Calculated properties

[harmonic transition-state theory on rev-vdW-DF2] the reaction Al(CH3CH(CH2)CH3)(CH2CHCH2)* → Al(CH2CHCH2)* + CH3CH(CH2)CH3* on Al/Ni-terminated NiAl(110) (remark: this method missed its lab check on barriers): log10 of the rate constant of the forward reaction in s⁻¹ at 200 °C = 5.9, log10 of the rate constant of the forward reaction in s⁻¹ at 300 °C = 7.1, log10 of the rate constant of the forward reaction in s⁻¹ at 400 °C = 7.9, log10 of the reverse rate constant in s⁻¹ at 300 °C, per site at unit coverages = 11.0
[harmonic transition-state theory on rev-vdW-DF2] C2H5(ads) → CH3CH(ads) + H(ads) on RhAl(110) with mixed Al/Rh termination (remark: this method missed its lab check on barriers): log10 of the rate constant of the forward reaction in s⁻¹ at 200 °C = 7.9, log10 of the rate constant of the forward reaction in s⁻¹ at 300 °C = 8.7, log10 of the rate constant of the forward reaction in s⁻¹ at 400 °C = 9.2, log10 of the reverse rate constant in s⁻¹ at 300 °C, per site at unit coverages = 9.0
[harmonic transition-state theory on rev-vdW-DF2] reaction HF* → F* + H* on Si/Ti-terminated C54-TiSi2(131) (axes a < b < c) (remark: this method missed its lab check on barriers): log10 of the rate constant of the forward reaction in s⁻¹ at 200 °C = 13.0, log10 of the rate constant of the forward reaction in s⁻¹ at 300 °C = 13.0, log10 of the rate constant of the forward reaction in s⁻¹ at 400 °C = 13.0, log10 of the reverse rate constant in s⁻¹ at 300 °C, per site at unit coverages = 0.4, reactive sticking coefficient at 300 °C (log10) = 0.0
[harmonic transition-state theory on optB88-vdW//rev-vdW-DF2] reaction Hf(N(CH3)2)(NH3)* → Hf(HN(CH3)2)(NH2)* on Hf/N-terminated HfN(100) (remark: the same calculation in rev-vdW-DF2 missed its lab check on barriers; the program warned about an electronic state; further bonds break past the saddle): log10 of the rate constant of the forward reaction in s⁻¹ at 200 °C = 1.4, log10 of the rate constant of the forward reaction in s⁻¹ at 300 °C = 3.2, log10 of the rate constant of the forward reaction in s⁻¹ at 400 °C = 4.5, log10 of the reverse rate constant in s⁻¹ at 300 °C = 3.0
[harmonic transition-state theory on optB88-vdW//rev-vdW-DF2] the reaction CH2CH(CH2)O* → CH2CHCH2* + O* on Mo(111) (remark: the same calculation in rev-vdW-DF2 missed its lab check on barriers): log10 of the rate constant of the forward reaction in s⁻¹ at 200 °C = 10.3, log10 of the rate constant of the forward reaction in s⁻¹ at 300 °C = 10.9, log10 of the rate constant of the forward reaction in s⁻¹ at 400 °C = 11.3, log10 of the reverse rate constant in s⁻¹ at 300 °C, per site at unit coverages = -0.7
[harmonic transition-state theory on rev-vdW-DF2] SiClI(ads) → SiCl(ads) + I(ads) on NiSi(111) with mixed Ni/Si termination (remark: this method missed its lab check on barriers; the surface itself rearranges; a bond is so stretched that an adsorbate may be little more than its pieces; the saddle has no imaginary mode on a rigid slab; the barrier may be too low, as DFT didn't follow the whole path): log10 of the rate constant of the forward reaction in s⁻¹ at 200 °C = 11.8, log10 of the rate constant of the forward reaction in s⁻¹ at 300 °C = 11.9, log10 of the rate constant of the forward reaction in s⁻¹ at 400 °C = 11.9
[harmonic transition-state theory on rev-vdW-DF2] the reaction Mo(NH3)F4* → Mo(NH3)F3* + F* on Mo/N-terminated β-Mo2N(001) (remark: this method missed its lab check on barriers): log10 of the rate constant of the forward reaction in s⁻¹ at 200 °C = 1.6, log10 of the rate constant of the forward reaction in s⁻¹ at 300 °C = 3.5, log10 of the rate constant of the forward reaction in s⁻¹ at 400 °C = 4.9, log10 of the reverse rate constant in s⁻¹ at 300 °C, per site at unit coverages = 5.2
[harmonic transition-state theory on RPBE//rev-vdW-DF2] reaction Ir(MeCp)(cod)* → Ir(cyclo[CCH2CH2CHCHCH2CH2CH])(MeCp)* + H* on Ir(111) precovered with 1.2 (MeCp) per nm², 1.61 nm² cell, cod: 1,5-cyclooctadiene (remark: the barrier may be too high, as the path starts above the reactants' lowest state; may be too fast, as any rise to the separated fragments isn't counted; the reactant is unbound in this method, so this means little): log10 of the rate constant of the forward reaction in s⁻¹ at 200 °C = -11.6, log10 of the rate constant of the forward reaction in s⁻¹ at 300 °C = -7.6, log10 of the rate constant of the forward reaction in s⁻¹ at 400 °C = -4.8
[harmonic transition-state theory on r2SCAN+rVV10//rev-vdW-DF2] CH3N(C)CH(ads) → CH3NC(ads) + CH(ads) on Co(0001) (remark: the same calculation in rev-vdW-DF2 missed its lab check on barriers): log10 of the rate constant of the forward reaction in s⁻¹ at 200 °C = 7.6, log10 of the rate constant of the forward reaction in s⁻¹ at 300 °C = 8.6, log10 of the rate constant of the forward reaction in s⁻¹ at 400 °C = 9.3, log10 of the reverse rate constant in s⁻¹ at 300 °C, per site at unit coverages = 2.8
[harmonic transition-state theory on r2SCAN+rVV10//rev-vdW-DF2] the reaction TaBr* → Ta* + Br* on N-terminated ε-TaN(10-11) (remark: the same calculation in rev-vdW-DF2 missed its lab check on barriers): log10 of the rate constant of the forward reaction in s⁻¹ at 200 °C = 6.0, log10 of the rate constant of the forward reaction in s⁻¹ at 300 °C = 7.2, log10 of the rate constant of the forward reaction in s⁻¹ at 400 °C = 7.9, log10 of the reverse rate constant in s⁻¹ at 300 °C, per site at unit coverages = 11.2
[harmonic transition-state theory on RPBE//rev-vdW-DF2] H-transfer step from adsorbed CH3CH2CHCH2 to the Ru(10-15) surface, CH3CH2CHCH2* → CH3CHCHCH2* + H*: log10 of the rate constant of the forward reaction in s⁻¹ at 200 °C = 12.6, log10 of the rate constant of the forward reaction in s⁻¹ at 300 °C = 12.7, log10 of the rate constant of the forward reaction in s⁻¹ at 400 °C = 12.9, log10 of the reverse rate constant in s⁻¹ at 300 °C, per site at unit coverages = 6.9, reactive sticking coefficient at 300 °C (log10) = 0.0
[harmonic transition-state theory on rev-vdW-DF2] the reaction SiCl3OC(CH3)(CHC(CH3)(O))* → acac* + SiCl3* on Si-terminated IrSi(011) (axes b < a < c), acac: acetylacetonate (remark: this method missed its lab check on barriers; a lower, chelated state may have been missed): log10 of the rate constant of the forward reaction in s⁻¹ at 200 °C = -4.3, log10 of the rate constant of the forward reaction in s⁻¹ at 300 °C = -1.1, log10 of the rate constant of the forward reaction in s⁻¹ at 400 °C = 1.1
[harmonic transition-state theory on rev-vdW-DF2] the reaction SiClN(C(CH3)(NCH(CH3)2))(CH(CH3)2)* → iPr-amd* + SiCl* on Co/Si-terminated CoSi(100), iPr-amd: N,N'-diisopropylacetamidinate (remark: this method missed its lab check on barriers): log10 of the rate constant of the forward reaction in s⁻¹ at 200 °C = 11.1, log10 of the rate constant of the forward reaction in s⁻¹ at 300 °C = 11.3, log10 of the rate constant of the forward reaction in s⁻¹ at 400 °C = 11.5, log10 of the reverse rate constant in s⁻¹ at 300 °C, per site at unit coverages = 7.9
[harmonic transition-state theory on optB88-vdW//rev-vdW-DF2] reaction Al(CH3CH(CH2)CH3)* + H* → Al* + CH3CH(CH3)CH3* on Al-terminated γ-TiAl(110) (remark: the same calculation in rev-vdW-DF2 missed its lab check on barriers): common logarithm of the rate constant of the forward reaction in s⁻¹ per site, at 200 °C and unit coverages = -10.6, common logarithm of the rate constant of the forward reaction in s⁻¹ per site, at 300 °C and unit coverages = -6.4, common logarithm of the rate constant of the forward reaction in s⁻¹ per site, at 400 °C and unit coverages = -3.5, log10 of the reverse rate constant in s⁻¹ at 300 °C, per site at unit coverages = 0.4
[harmonic transition-state theory on rev-vdW-DF2] cyclo[CCHCHCHCHCH]* + O* → cyclo[CCCHCHCHCH]* + OH* on Rh(111) (remark: this method missed its lab check on barriers): common logarithm of the rate constant of the forward reaction in s⁻¹ per site, at 200 °C and unit coverages = -1.7, common logarithm of the rate constant of the forward reaction in s⁻¹ per site, at 300 °C and unit coverages = 0.9, common logarithm of the rate constant of the forward reaction in s⁻¹ per site, at 400 °C and unit coverages = 2.8, log10 of the reverse rate constant in s⁻¹ at 300 °C, per site at unit coverages = 5.3
[harmonic transition-state theory on r2SCAN+rVV10//rev-vdW-DF2] reaction EtCpH* → (EtCp)* + H* on Co/Si-terminated CoSi2(110), EtCpH: 1-ethylcyclopentadiene (remark: the same calculation in rev-vdW-DF2 missed its lab check on barriers): log10 of the rate constant of the forward reaction in s⁻¹ at 200 °C = 6.3, log10 of the rate constant of the forward reaction in s⁻¹ at 300 °C = 7.5, log10 of the rate constant of the forward reaction in s⁻¹ at 400 °C = 8.4, log10 of the reverse rate constant in s⁻¹ at 300 °C, per site at unit coverages = 6.8, reactive sticking coefficient at 300 °C (log10) = 0.0
[harmonic transition-state theory on optB88-vdW//rev-vdW-DF2] the reaction CH3CH2C* → CH3CHC* + H* on Si-terminated TaSi2(10-12) (remark: the same calculation in rev-vdW-DF2 missed its lab check on barriers): log10 of the rate constant of the forward reaction in s⁻¹ at 200 °C = 5.7, log10 of the rate constant of the forward reaction in s⁻¹ at 300 °C = 7.0, log10 of the rate constant of the forward reaction in s⁻¹ at 400 °C = 7.9, log10 of the reverse rate constant in s⁻¹ at 300 °C, per site at unit coverages = 7.3
[harmonic transition-state theory on rev-vdW-DF2] reaction Ni(tmeda)Cl2* → Ni(CH3N(CH3)CH2CHN(CH3)CH3)Cl2* + H* on Ni-terminated δ-Ni2Si(100) (axes b < a < c), tmeda: tetramethylethylenediamine (remark: this method missed its lab check on barriers): log10 of the rate constant of the forward reaction in s⁻¹ at 200 °C = 8.5, log10 of the rate constant of the forward reaction in s⁻¹ at 300 °C = 9.6, log10 of the rate constant of the forward reaction in s⁻¹ at 400 °C = 10.4, log10 of the reverse rate constant in s⁻¹ at 300 °C, per site at unit coverages = -0.1, reactive sticking coefficient at 300 °C (log10) = 0.0
[harmonic transition-state theory on optB88-vdW//rev-vdW-DF2] reaction SiH4* + Cl* → SiH3* + HCl* on Sc/Si-terminated ScSi(010) (axes c < a < b) (remark: the same calculation in rev-vdW-DF2 missed its lab check on barriers; the program warned about an electronic state; freeing the products takes more than this barrier; probably too high; no saddle, and the path may rise further; a reactant or product has no intact minimum): common logarithm of the rate constant of the forward reaction in s⁻¹ per site, at 200 °C and unit coverages = -13.0, common logarithm of the rate constant of the forward reaction in s⁻¹ per site, at 300 °C and unit coverages = -8.2, common logarithm of the rate constant of the forward reaction in s⁻¹ per site, at 400 °C and unit coverages = -4.8
[harmonic transition-state theory on RPBE//rev-vdW-DF2] reaction Mo((CH3)3CN)(N(CH3)2)* → Mo(N(CH3)2)* + (CH3)3CN* on Si-terminated Mo3Si(110) (remark: the barrier may be too low, as DFT didn't follow the whole path): log10 of the rate constant of the forward reaction in s⁻¹ at 200 °C = 2.0, log10 of the rate constant of the forward reaction in s⁻¹ at 300 °C = 4.0, log10 of the rate constant of the forward reaction in s⁻¹ at 400 °C = 5.4, log10 of the reverse rate constant in s⁻¹ at 300 °C, per site at unit coverages = 7.5
[harmonic transition-state theory on rev-vdW-DF2] H-transfer step from adsorbed SiH2 to the Cu(111) surface, SiH2* → SiH* + H* (remark: this method missed its lab check on barriers): log10 of the rate constant of the forward reaction in s⁻¹ at 200 °C = 11.1, log10 of the rate constant of the forward reaction in s⁻¹ at 300 °C = 11.4, log10 of the rate constant of the forward reaction in s⁻¹ at 400 °C = 11.7, log10 of the reverse rate constant in s⁻¹ at 300 °C, per site at unit coverages = 11.0
[harmonic transition-state theory on RPBE//rev-vdW-DF2] the reaction SiH4* + Br* → SiH3* + HBr* on Si-terminated tetragonal WSi2(112): common logarithm of the rate constant of the forward reaction in s⁻¹ per site, at 200 °C and unit coverages = -4.2, common logarithm of the rate constant of the forward reaction in s⁻¹ per site, at 300 °C and unit coverages = -1.5, common logarithm of the rate constant of the forward reaction in s⁻¹ per site, at 400 °C and unit coverages = 0.4, log10 of the reverse rate constant in s⁻¹ at 300 °C, per site at unit coverages = 4.9
[harmonic transition-state theory on RPBE//rev-vdW-DF2] the reaction CN* → C* + N* on Al-terminated Al3Ta(110): log10 of the rate constant of the forward reaction in s⁻¹ at 200 °C = -3.4, log10 of the rate constant of the forward reaction in s⁻¹ at 300 °C = -0.5, log10 of the rate constant of the forward reaction in s⁻¹ at 400 °C = 1.5, log10 of the reverse rate constant in s⁻¹ at 300 °C, per site at unit coverages = 3.9
[harmonic transition-state theory on optB88-vdW//rev-vdW-DF2] Al(N(CH3)2)Cl2* decomposition to Al(N(CH3)2)Cl* + Cl* over the Al/Ir-terminated (110) surface of IrAl (remark: the same calculation in rev-vdW-DF2 missed its lab check on barriers): log10 of the rate constant of the forward reaction in s⁻¹ at 200 °C = 9.8, log10 of the rate constant of the forward reaction in s⁻¹ at 300 °C = 10.4, log10 of the rate constant of the forward reaction in s⁻¹ at 400 °C = 10.8, log10 of the reverse rate constant in s⁻¹ at 300 °C, per site at unit coverages = 10.0, reactive sticking coefficient at 300 °C (log10) = 0.0